First-principles data

* C_O + F near the interface of amorphous Al$_2$O$_3$ on amorphous InGaZnO$_4$, depth in a-InGaZnO$_4$ = 1.2 Å, relative to interface 1: DFT-r2SCAN (remark: one site in one model; one charge is only metastable; the glass itself may hold the carrier; the defect moves or rebonds away from this site; includes a wider rearrangement of the stack; its depth differs with its charge; the same calculation in HSE06 missed its lab check) (+1/0) charge transition level above the a-InGaZnO$_4$ VBM 1.85 eV